Computed values

Compound, Symmetry, Case, Method, Remark, Result
alpha-quartz silica, P3221, "niobium atom occupying a silicon lattice site (NbSi), charge -1, spin 1, about C2 symmetry, nucleus: O with 2 Si at 1.61 to 1.62 Å, 3.53 Å from the atom with the most spin, mean of 2 alike", DFT-HSE06, -, oxygen-17 hyperfine interaction tensor eigenvalue closest to zero -0.32 MHz; oxygen-17 hyperfine interaction tensor eigenvalue with the middle absolute value -0.33 MHz; oxygen-17 hyperfine interaction tensor eigenvalue farthest from zero -1.04 MHz; core contribution to the ¹⁷O Fermi contact term 0.02 MHz
CuAl2, I4/mcm, "free-standing 0.75 nm thick (101) film, 12 atomic layers, both faces Al-terminated and cut 0.34 Å above the next Cu layer, with 4.3 H atoms/nm² adsorbed in an ordered layer on the top face", RPBE on rescaled r²SCAN geometries, -, N(E_F) per atom of the conductor 0.397 states/(eV atom)
the reaction CH3CH(CH3)OH* → CH3C(CH3)OH* + H* on Mo(110), -, -, optB88-vdW//rev-vdW-DF2, not checked against measurements, energy of reaction with all species adsorbed separately -0.16 eV
an extra Ir atom in amorphous Al2O3, -, "charge 0, mean over cells", DD-PBE0 on r²SCAN geometries, not checked against measurements; a learned potential made the glass; a lower path may be missing, diffusion barrier for 10 Å of travel starting at the global-minimum site 2.86 eV
4H-silicon carbide, -, "phosphorus atom occupying a carbon lattice site complexed with a silicon-site vacancy (PC–VSi), on the hexagonal site of Si and the quasi-cubic site of C, net spin 1 μB at charge 0 and 0 μB at charge -1", DD-r²SCAN, the same atoms are lower as another defect; the spin is unsure; it has rearranged away from the named sites, transition level ε(0/-) measured from the VBM 3.25 eV; transition level ε(0/-) measured down from the CBM 0.25 eV
the reaction Ru(EtCp)(dmpd)* + O* → Ru(dmpd)* + cyclo[C(CH2CH3)(O)CHCHCHCH]* on Ru(10-15), -, "dmpd: 2,4-dimethylpentadienyl", RPBE//rev-vdW-DF2, this method puts whole depositions too far uphill, energy of reaction with all species adsorbed separately 0.17 eV
gas-phase DI channel e⁻ + RuOBr2 → 2e⁻ + RuOBr⁺ + Br, -, -, ωB97M-V//ωB97X-D3(BJ), not checked against measurements; a ground state's spin is unsure, reaction threshold energy from thermochemistry at 0 K 11.85 eV
a-HfO2 with a surface OH coverage of 6.7 per nm², -, "reaction O-H* + Ru(tmm)(CO)3 → O-Ru(CO)3(tmm·H)* (Ru(tmm)(CO)3 = tricarbonyl(trimethylenemethane)ruthenium) at a full inhibitor layer of bis(dimethylamino)dimethylsilane (bound by SiMe2(NMe2)2 + H* → SiC4H12N* + C2H7N; 1.7 per nm²), less one molecule per cell,, 1.19 nm² cell, gas at 10 Pa", transition-state theory on optB88-vdW//r²SCAN+rVV10, "not checked against measurements; one patch of a glass that a learned potential made; the product can fall back, so it assumes a further step that takes 1 s; with estimated vibrations", "log10 of the net rate per site in s⁻¹ at 150 °C, ignoring competing reactions -8.4; log10 of the net rate per site in s⁻¹ at 250 °C, ignoring competing reactions -9.4; log10 of the net rate per site in s⁻¹ at 350 °C, ignoring competing reactions -10.2"